Calculated properties

compound  space group  functional  L*  a*  CIELAB b*  metric chroma C*ab
Sr2Pt6GeP  Pmmn  r2SCAN  76  -3  -1  3
YNi3AlB  P6/mmm  r2SCAN  72  2  8  8
TiVMoPt  F-43m  r2SCAN  84  -3  0.00  3
Fe4NiGe2  R-3m  r2SCAN  78  -2  3  4